Computed values

The reaction OH* + BuPO3H2 → O2P(OH)Bu* + H2O (BuPO3H2 = butylphosphonic acid) on amorphous SiO$_2$ with 4.1×10¹⁴ OH/cm² (1.45 nm² supercell, gas pressure 10 Pa) was studied in transition-state theory on ωB97M-V//r2SCAN+rVV10 (remark: r2SCAN+rVV10 missed its lab check on sticking probabilities; one patch of a glass that a learned potential made; the slab has a lower form), where its Arrhenius parameter E$_a$ for the rate constant from the adsorbed state at 250 °C equals 0.97 eV, its log k (base 10, k in s⁻¹) for the surface reaction from the adsorbed state at 250 °C equals 2.8, its log10 k$_r$ (reverse reaction, k$_r$ in s⁻¹) at 250 °C equals 4.3 and its log10 of the fraction of impinging molecules that react at 250 °C equals -3.5.